Compound, Space group, Case, Functional, Result
Ru2RhAl3, P4/mmm, "(110) surface, 8.4 Å film", r²SCAN, surface energy γ 2.39 J/m2
MgSc4In3, Pmma, -, HSE12s, density of states within about 0.4 eV of the Fermi energy 0.562 states/eV per atom